DFT results

At the LC-ωPBE-D3(BJ)/SMD//B3LYP-D4 level, the reaction of Si(OH)3-N(SiH3)2 (SiN cluster model) with liquid water to break the Si-N bond (in neat water with 3 additional explicit waters, associative route) (remark: this method missed its lab check; in ωB97M-V/SMD it lies below a neighboring minimum, so is no barrier from that side) shows a free energy of TS1 with respect to the isolated reactants at 25 °C (Si–O formation with 2 H transfers) of 93.3 kJ/mol.
At the PBE0-D3(BJ)/SMD//B3LYP-D4 level, the aqueous SiH3-Cl + H2O reaction (Si–Cl cleavage assisted by HF) (associative pathway, 3 additional explicit waters, etchant concentration 1 mol/L) (remark: this method missed its lab check; no saddle was found, so a constrained structure stands in for it) shows a Gibbs free energy of the first transition state (Si-O bond formation) relative to the separated reactants at 25 °C of 27.3 kJ/mol.
According to PBE0-D3(BJ)/SMD//B3LYP-D4, the aqueous cleavage of the Ge-Sn bond of GeH3-SnH3 (a cluster model of GeSn) by HF2⁻ (3 further explicit waters, etchant at 1 mol/L, direct path with no adduct) (remark: this method missed its lab check; no saddle was found, so a constrained structure stands in for it) has a Gibbs energy at 25 °C of transition state 1 (Ge–F formation with Ge–Sn scission) with respect to the infinitely separated reactants of 122.8 kJ/mol and a ΔG of TS2 vs. separated reactants (Ge–O formation, 25 °C) of 122.9 kJ/mol.
At the LC-ωPBE-D3(BJ)/SMD//B3LYP-D4 level, the aqueous cleavage of the Ge-Si bond of GeH-Si at a corner of a ten-atom cage cut from silicon and capped with H, as on a (111) face, with Si elsewhere (a cluster model of SiGe) by OH⁻ (reactants plus 3 explicit H2O, etchant conc. 1 M, direct non-adduct route) (remark: this method missed its lab check; no saddle was found, so a constrained structure stands in for it) shows a Gibbs free energy of the first transition state (Ge–O formation, Ge–Si cleavage and H transfer) relative to the separated reactants at 25 °C of 146.9 kJ/mol.
According to DLPNO-CCSD(T)/CBS//B3LYP-D4 plus ωB97M-V/SMD solvation, the H3PO4-assisted SiF3-NHSiH3 + H2O reaction (aqueous Si–N cleavage, silicon nitride cluster model) (associative pathway, 3 additional explicit waters, etchant concentration 1 mol/L) (remark: this method missed its lab check; no saddle was found, so a constrained structure stands in for it) has a Gibbs free energy of the first transition state (Si-O bond formation) relative to the separated reactants at 25 °C of 31.7 kJ/mol and a relative free energy of TS6 (Si-N scission, 25 °C, isolated reactants = 0) of 8.3 kJ/mol.
At the DLPNO-CCSD(T)/CBS//B3LYP-D4 plus ωB97M-V/SMD solvation level, water attack on cluster-modeled SiCN (Si(CH3)(OH)2-NHSiH3) with Si-N bond rupture in aqueous solution (in neat water with 3 additional explicit waters, associative route) (remark: this method missed its lab check; in ωB97M-V/SMD it lies below a neighboring minimum, so is no barrier from that side) shows a ΔG‡(TS1) vs. separated reactants (Si–O formation + H transfer, 25 °C) of 107.4 kJ/mol and a ΔG‡ of TS2 (Si–N scission with 2 H transfers, 25 °C) measured from the separated reactants of 108.0 kJ/mol.
According to PBE0-D3(BJ)/SMD//B3LYP-D4, the Ge-Si oxidation reaction of Ge(OH)2F-SiH3 (a molecular model of SiGe) with aqueous peroxyacetic acid (microsolvated by 3 additional H2O, c(etchant) = 1 mol/L, oxidation in multiple steps) (remark: this method missed its lab check; in ωB97M-V/SMD it lies below a neighboring minimum, so is no barrier from that side) has a ΔG‡(TS1) vs. separated reactants (Ge–O formation + H transfer, 25 °C) of 34.0 kJ/mol.
According to DLPNO-CCSD(T)/CBS//B3LYP-D4 plus ωB97M-V/SMD solvation, the aqueous cleavage of the Si-Ge bond of SiF3-GeH3 (a cluster model of SiGe) by OH⁻ (3 further explicit waters, etchant at 1 mol/L, associative path) (remark: this method missed its lab check; no saddle was found, so a constrained structure stands in for it) has a Gibbs free energy of the first transition state (Si-O bond formation) relative to the separated reactants at 25 °C of 46.8 kJ/mol and a relative Gibbs energy of TS4 (Si-O bond forming, 25 °C, separated reactants = 0) of -32.6 kJ/mol.
According to ωB97M-V/C-PCM//B3LYP-D4, the aqueous cleavage of the Si-Cl bond of Si(SiH3)3-Cl (a cluster model of silicon after a halogen's etch) by F⁻ (3 further explicit waters, etchant at 1 mol/L, associative path) (remark: this method missed its lab check; no saddle was found, so a constrained structure stands in for it; in ωB97M-V/SMD it lies below a neighboring minimum, so is no barrier from that side) has a Gibbs free energy of the first transition state (Si-F bond formation) relative to the separated reactants at 25 °C of 34.8 kJ/mol.
According to ωB97M-V/C-PCM//B3LYP-D4, the Ga–P oxidation reaction between HO2⁻ and the Ga(OH)2(H2O)–PH2 molecular cluster model of GaP in aqueous solution (microsolvated by 3 additional H2O, c(etchant) = 1 mol/L, oxidation in multiple steps) (remark: this method missed its lab check; probably too high, as this functional overestimates saddles with a long O-O bond; includes the metal's uptake of water; the metal may hold too few waters) has a Gibbs energy of the first transition state relative to the separated reactants (P-O forms and O-O breaks, 25 °C) of 45.4 kJ/mol.
According to DLPNO-CCSD(T)/CBS//B3LYP-D4 plus ωB97M-V/SMD solvation, the Si–Br bond-breaking reaction in water between HF and the SiH2(SiH3)–Br cluster model of halogen-etched Si (associative pathway, 3 additional explicit waters, etchant concentration 1 mol/L) (remark: this method missed its lab check; in ωB97M-V/SMD it lies below a neighboring minimum, so is no barrier from that side) has a free energy of TS1 with respect to the isolated reactants at 25 °C (Si–F formation with 2 H transfers) of 36.2 kJ/mol.
According to LC-ωPBE-D3(BJ)/SMD//B3LYP-D4, the Si–Ge oxidation reaction between HO2⁻ and the SiF3–GeH3 molecular cluster model of SiGe in aqueous solution (microsolvated by 3 additional H2O, c(etchant) = 1 mol/L, oxidation in multiple steps) (remark: this method missed its lab check; no saddle was found, so a constrained structure stands in for it) has a Gibbs free energy of the first transition state (Si-O bond formation) relative to the separated reactants at 25 °C of 20.8 kJ/mol.
According to ωB97M-V/SMD//B3LYP-D4, F⁻-induced Si–O bond scission in the SiO2 model cluster Si(OSiH3)3-OSiH3 in water (associative pathway, 3 additional explicit waters, etchant concentration 1 mol/L) (remark: this method missed its lab check; in ωB97M-V/SMD it lies below a neighboring minimum, so is no barrier from that side) has a Gibbs free energy of the first transition state (Si-F bond formation) relative to the separated reactants at 25 °C of 42.7 kJ/mol.
According to PBE0-D3(BJ)/SMD//B3LYP-D4, the aqueous oxidation of the Si-Si bond of SiH2-Si on an edge of a ten-atom cage cut from silicon and capped with H, as on a (100) face (a cluster model of silicon) by H2O2 (3 further explicit waters, etchant at 1 mol/L, multistep oxidation) (remark: this method missed its lab check; in ωB97M-V/SMD it lies below a neighboring minimum, so is no barrier from that side) has a free energy of TS1 with respect to the isolated reactants at 25 °C (Si–O formation with 2 H transfers) of 96.4 kJ/mol.
At the r²SCAN-D4/SMD//B3LYP-D4 level, the wet-chemical oxidation of SiGe by aqueous peracetic acid as modeled at the Ge-H bond of the Ge(SiH3)2F-H cluster (microsolvated by 3 additional H2O, c(etchant) = 1 mol/L, oxidation in multiple steps) (remark: this method missed its lab check; no saddle was found, so a constrained structure stands in for it) shows a Gibbs free energy of the first transition state (Ge-O bond formation) relative to the separated reactants at 25 °C of 27.9 kJ/mol.
At the DLPNO-CCSD(T)/CBS//B3LYP-D4 plus ωB97M-V/SMD solvation level, the hydrolysis of the Si–C bond of Si(OSiH3)(OH)2-CH3 (a low-k organosilicate cluster model) in aqueous solution (in neat water with 3 additional explicit waters, associative route) (remark: this method missed its lab check; in ωB97M-V/SMD it lies below a neighboring minimum, so is no barrier from that side) shows a free energy of TS1 with respect to the isolated reactants at 25 °C (Si–O formation with 2 H transfers) of 115.5 kJ/mol.